r2SCAN-D4//ωB97X-D3(BJ) gives F⁻ formation by electron-impact ion-pair dissociation of WF6(THF) vapour, with WF5(THF)⁺ as the counter-ion (thf: tetrahydrofuran) (remark: not checked against measurements) a minimum energy thermochemically required for the reaction at 0 K of 8.14 eV.
PBE0-D3(BJ)//ωB97X-D3(BJ) predicts that the gas-phase dissociative ionization e⁻ + GaMe2(iPr-amd) → GaMe(iPr-amd)⁺ + CH3 + 2 e⁻ (iPr-amd: N,N'-diisopropylacetamidinato) (remark: not checked against measurements) has a minimum energy thermochemically required for the reaction at 0 K of 8.22 eV.
B2GP-PLYP-D3(BJ)//ωB97X-D3(BJ) predicts that the gas-phase dissociative electron attachment e⁻ + PMe2(tBu) → PMe2⁻ + tBu (remark: not checked against measurements) has a minimum energy thermochemically required for the reaction at 0 K of 2.23 eV.
PBE0-D3(BJ)//ωB97X-D3(BJ) gives the gas-phase dissociative electron attachment e⁻ + CoCp(CO)(py) → Co(CO)(py)⁻ + Cp (py: pyridine) (remark: not checked against measurements; a ground state's spin is unsure) a minimum energy thermochemically required for the reaction at 0 K of 2.01 eV.
CCSD(T)//ωB97X-D3(BJ) predicts that the gas-phase dissociative electron attachment e⁻ + Ti(OEt)2 → Ti(OEt)⁻ + OEt (remark: not checked against measurements; a structure keeps a stray imaginary mode) has a minimum energy thermochemically required for the reaction at 0 K of 4.38 eV.
ωB97M-V//ωB97X-D3(BJ) predicts that the gas-phase dissociative electron attachment e⁻ + Cu(acac)(thf) → Cu(acac)⁻ + THF (acac: acetylacetonato, thf: tetrahydrofuran) (remark: not checked against measurements) has a minimum energy thermochemically required for the reaction at 0 K of 0.58 eV.
r2SCAN-D4//ωB97X-D3(BJ) gives the gas-phase ion-pair formation e⁻ + W(NtBu)2(NMe2)2 → W(NtBu)2(NMe2)⁻ + NMe2⁺ (rearranged) + e⁻ (remark: not checked against measurements) a minimum energy thermochemically required for the reaction at 0 K of 8.44 eV.
ωB97M-V//ωB97X-D3(BJ) predicts that the gas-phase dissociative electron attachment e⁻ + Hf(NHMe)(NMe2)3 → Hf(NMe2)3 + NHMe⁻ (remark: not checked against measurements) has a minimum energy thermochemically required for the reaction at 0 K of 3.97 eV.
ωB97M-V//ωB97X-D3(BJ) predicts that the gas-phase dissociative ionization e⁻ + AlH(SMe) → AlH + SMe⁺ (rearranged) + 2 e⁻ (remark: not checked against measurements) has a minimum energy thermochemically required for the reaction at 0 K of 10.09 eV.
ωB97M-V//ωB97X-D3(BJ) gives the gas-phase dissociative ionization e⁻ + ScCl3(PMe3) → ScCl3⁺ + PMe3 + 2 e⁻ (remark: not checked against measurements) a minimum energy thermochemically required for the reaction at 0 K of 12.47 eV.
PBE0-D3(BJ)//ωB97X-D3(BJ) predicts that the gas-phase dissociative ionization e⁻ + RhCp(vtms)(CO) → RhCp(vtms)⁺ + CO + 2 e⁻ (vtms: vinyltrimethylsilane) (remark: not checked against measurements) has a minimum energy thermochemically required for the reaction at 0 K of 8.08 eV.
B2GP-PLYP-D3(BJ)//ωB97X-D3(BJ) gives the gas-phase dissociative electron attachment e⁻ + W(O)Et4 → WEt4 + O⁻ (remark: not checked against measurements) a minimum energy thermochemically required for the reaction at 0 K of 5.35 eV.
B2GP-PLYP-D3(BJ)//ωB97X-D3(BJ) predicts that the gas-phase dissociative ionization e⁻ + ZrCl3(dmae) → ZrCl2(dmae) + Cl⁺ + 2 e⁻ (dmae: 2-dimethylaminoethoxo) (remark: not checked against measurements) has a minimum energy thermochemically required for the reaction at 0 K of 17.91 eV.
PBE0-D3(BJ)//ωB97X-D3(BJ) gives the gas-phase dissociative ionization e⁻ + Fe(CO)3(thf) → Fe(CO)2(thf)⁺ + CO + 2 e⁻ (thf: tetrahydrofuran) (remark: not checked against measurements) a minimum energy thermochemically required for the reaction at 0 K of 7.26 eV.
CCSD(T)//ωB97X-D3(BJ) gives the gas-phase ion-pair formation e⁻ + AsMe2(NEtMe) → AsMe2⁻ + NEtMe⁺ (rearranged) + e⁻ (remark: not checked against measurements) a minimum energy thermochemically required for the reaction at 0 K of 6.99 eV.
B2GP-PLYP-D3(BJ)//ωB97X-D3(BJ) gives the gas-phase dissociative electron attachment e⁻ + LaCp2(SH) → LaCp(SH)⁻ + Cp (remark: not checked against measurements) a minimum energy thermochemically required for the reaction at 0 K of 3.84 eV.